* Ru2AgCu4 [#160]: r2SCAN DOS within ~0.2 eV of EF 0.798 states/eV per atom
* W2PtAl3 [#166]: r²SCAN+SOC DOS within ~0.2 eV of EF 0.493 states/eV per atom
* LaAuSbBi [#25], -1% uniaxial deformation along [001]: vdW-DF-C09 DOS within ~0.2 eV of EF 0.352 states/eV per atom
* PdAu3Ga6 [P3m1], at 16 GPa: SCAN DOS within ~0.2 eV of EF 0.249 states/eV per atom
* Cr3C2 [#63], (001) in-plane biaxial strain of +2%: HSE06 DOS within ~0.2 eV of EF 0.424 states/eV per atom, ΔE vs. the undeformed cell 13.59 meV/atom, half-trace of the in-plane stress tensor (compression negative) 12.05 GPa
* A15 V3Ir: rVV10 DOS within ~0.2 eV of EF 0.690 states/eV per atom
* Zr4Si2CN [#164]: r2SCAN DOS within ~0.2 eV of EF 0.363 states/eV per atom, G_VRH 98.49 GPa, isotropic Young's modulus in the Voigt–Reuss–Hill (VRH) scheme 246.5 GPa, c11 264.8 GPa, c12 93.29 GPa, c13 120.7 GPa
* Zn6NPBi2 [#225]: LDA (remark: doubtful) DOS within ~0.2 eV of EF 0.475 states/eV per atom
* Cu5Sn [#65], at 16 GPa: GAM DOS within ~0.2 eV of EF 0.265 states/eV per atom
* Pt5CuP [#123], (001) in-plane biaxial strain of -1.5%: vdW-DF-C09 DOS within ~0.2 eV of EF 0.698 states/eV per atom, ΔE vs. the undeformed cell 6.531 meV/atom, half-trace of the in-plane stress tensor (compression negative) -4.976 GPa
* Fe5Co4Pt [P4/mmm], +3.6% uniaxial strain along [001]: LDA DOS within ~0.2 eV of EF 0.871 states/eV per atom, degree of spin polarisation around EF -58.60 %, largest local spin magnetic moment μ_spin 2.801 μ_B
* Zr3NiO [#63], (001) in-plane biaxial strain of -1%: r2SCAN DOS within ~0.2 eV of EF 0.642 states/eV per atom, ΔE vs. the undeformed cell 3.364 meV/atom, half-trace of the in-plane stress tensor (compression negative) -3.269 GPa